Calculations on Al4CuNi2Ir (Pmm2) with SevenNet-0 (machine-learned potential) (remark: doubtful: it relaxed to a cell whose proportions differ from the given one's by over 8%) yield a formation energy of -0.6 eV/atom. With HSE06, we obtain for a neutral fluorine interstitial in Cd4SSe3 (Pmm2) (32 atoms per supercell, pure elements as reference) (remark: doubtful: it includes the strain energy of another functional's geometry) a formation energy of -1.1 eV. With r2SCAN, we obtain for the AlLa5Mg4(110) surface (P4/mmm) (film 8.2 angstroms in thickness) a density of states within about 0.2 eV of the Fermi level of 0.867 states/eV per atom. With SevenNet-l3i5 (machine-learned potential), we obtain for Zn2GeSi2O8 (C2/m) a shear modulus (Hill average) of 41.90 GPa, a Young's modulus (Hill average) of 106.3 GPa, a Poisson's ratio (Hill average) of 0.269, a longitudinal speed of sound in a polycrystal of 5.538 km/s, a transverse speed of sound in a polycrystal of 3.115 km/s and an elastic Debye temperature of 457.6 K.